First-principles data

At the PBEsol level, H4KMgRb (I4mm) (at 10 GPa) (remark: without LO-TO splitting) shows a highest Γ-point phonon frequency of 1557 cm^-1. At the r2SCAN level, CsKSe (P42/mmc) (remark: without LO-TO splitting) shows a highest Γ-point phonon frequency of 117 cm^-1.